Simulation summary

CoLaGe₂ in Cmcm, no. 63
functional: DFT-r2SCAN
average volume per atom: 19.4 Å3/atom

ordered Cd₀.₈Zn₀.₂O in R3m, no. 160
functional: DFT-HSE06
heat of formation: -1.07 eV atom⁻¹

SnTi₂CaO₆ in Amm2, no. 38
functional: DFT-r2SCAN
ρ_calc: 4.54 g cm⁻³
cohesive energy of the solid: 6.14 eV atom⁻¹

Sn₂Al₂Co₃ in Immm, no. 71
functional: DFT-r2SCAN
site magnetic moment (max.): 0.86 μ_B
saturation magnetic polarisation J_s: 0.17 T
abs(P(E_F)): 2 %
energy change from FM to the most stable non-FM ordering: 12 meV per magnetic atom

schiavinatoite (NbBO₄), (1 0 1)-oriented surface
functional: DFT-r2SCAN
valence band maximum below the vacuum level: 7.44 eV

Cs₃OBr in P6₃/mmc, no. 194
functional: DFT-r2SCAN
heat of formation: -1.52 eV atom⁻¹

BiCoO₃ (bismuth cobaltate) in Pnma, no. 62
functional: r2SCAN+U
net magnetization: 0.00 μB per atom

Ba₆N₃Br₂F in C2/m, no. 12
functional: DFT-r2SCAN
ρ_calc: 5.22 g cm⁻³
formation energy ΔE_cp relative to the most competing phases: 51 meV/atom
cohesive energy of the solid: 4.08 eV atom⁻¹

Si(CN₂)₂ (silicon dicarbodiimide) in Pn3̄m, no. 224
functional: DFT-HSE06
calculated minimum direct band gap: 5.57 eV

ScSr₂F₇ in P2₁/c, no. 14
functional: DFT-HSE06
calculated minimum direct band gap: 9.05 eV

Cu₉P₈O₃₂ in P1̄, no. 2
functional: a test of r2SCAN+U's magnetic order (no splitting calculated)
remark: not an altermagnet
average altermagnetic spin splitting (HSE06): 0.000 eV

ZnAl4As4Se in R3m
functional: DFT-HSE06
calculated minimum direct band gap: 2.53 eV

CuLa in Pnma, no. 62, (1 0 1)-oriented surface
functional: DFT-r2SCAN
surface energy per unit area: 0.91 J/m^2

WTi₄C₄ in I4/m, no. 87
functional: DFT-PBEsol
ρ_calc: 7.16 g cm⁻³
formation energy ΔE_cp relative to the most competing phases: 46 meV/atom
electronic DOS g(E_F): 0.41 per eV per atom

Co₂Fe₈Ge in C2/m, no. 12
functional: DFT-r2SCAN
heat of formation: -0.09 eV atom⁻¹

GaSiO₃ in P3̄1m, no. 162
functional: r2SCAN+rVV10
net magnetization: 0.00 μB per atom